Calculated properties

substitutional yttrium at the Hf site in the 180° polarization domain wall lying on (010) in Pca2_1 HfO$_2$, tetragonal mode preserved across the wall, polar layers in registry, charge state -1, defect at (0, 0, 0) in the nonpolar parent cell, one defect per 53 Å² of wall, wall motion with O remaining inside its cation tetrahedron
functional: LDA on r2SCAN+rVV10 geometries
remark: not checked against measurements; a well on the path isn't counted; uncorrected for its images' field, which can attract the wall
highest overall climb for the wall to pass the defect (easier direction): 0.398 eV
highest overall climb for the wall to pass the defect (harder direction): 0.430 eV

substitutional lanthanum at the Hf site in the 180° polarization domain wall lying on (010) in Pca2_1 HfO$_2$, with the tetragonal pattern kept and the polar layers in register, at -1% biaxial strain across the polar axis, charge -1, defect at (0, 0, 0) of the non-polar parent's cell, one defect per 53 Å² of wall, wall moving with oxygen staying in its cation tetrahedron
functional: LDA on r2SCAN+rVV10 geometries
remark: not checked against measurements; the wall slides freely from some places; uncorrected for its images' field, which can attract the wall
highest overall climb for the wall to pass the defect (easier direction): 0.464 eV
highest overall climb for the wall to pass the defect (harder direction): 0.766 eV

B in place of Al paired with Sc in place of Al at the 180° domain wall on (10-10) in wurtzite AlN, the zigzag inversion boundary IDB*, charge 0, defect at (0.333, 0.667, 0) and (-0.333, 0.333, -0.5) of the non-polar parent's cell, one defect per 93 Å² of wall, wall moving held flat
functional: LDA on r2SCAN+rVV10 geometries
remark: not checked against measurements
highest overall climb for the wall to pass the defect (easier direction): 3.103 eV
highest overall climb for the wall to pass the defect (harder direction): 3.185 eV
barrier for the same area of wall without the defect: 2.976 eV